r²SCAN on r²SCAN+rVV10 geometries gives an unsupported (001) nanosheet comprising 6 cationic layers of t-ZrO2 (P42/nmc) (Miller indices based on a 3.6 × 3.6 × 5.2 Å unit cell, relaxed in-plane lattice constants, areas taken before relaxation, unpassivated) (remark: not checked against measurements; the film left that phase as it relaxed, and what it became depends on the search) a surface excess energy per unit area relative to the parent crystal, averaged over both sides of 0.997 J/m^2, an energy difference E − Em (m: bulk monoclinic P21/c phase) of 347.8 meV per cation and a vacuum-level difference ΔE_vac between the two sides (absolute value) of 0.00 eV.
LDA on r²SCAN+rVV10 geometries gives an unsupported (001) nanosheet comprising 4 cationic layers of t-HfO2 (P42/nmc) (Miller indices based on a 3.6 × 3.6 × 5.2 Å unit cell, relaxed in-plane lattice constants, areas taken before relaxation, unpassivated) (remark: not checked against measurements; the film left that phase as it relaxed, and what it became depends on the search) a surface excess energy per unit area relative to the parent crystal, averaged over both sides of 1.157 J/m^2, an energy difference E − Em (m: bulk monoclinic P21/c phase) of 573.4 meV per cation and a vacuum-level difference ΔE_vac between the two sides (absolute value) of 0.00 eV.
one-shot HSE06 on r²SCAN+rVV10 orbitals and geometries gives a free-standing (011) slab of polar orthorhombic (Pca21) Hf0.5Zr0.5O2 with 6 cation layers (polar axis: c, ordering: alternate Hf and Zr planes, adsorbates: none) (remark: not checked against measurements; includes the effect of the field from its faces' net charge; it may have no barrier to the lower form; only metastable) a surface excess energy per unit area relative to the parent crystal, averaged over both sides of 1.730 J/m^2 and an energy difference E − Em (m: bulk monoclinic P21/c phase) of 740.5 meV per cation.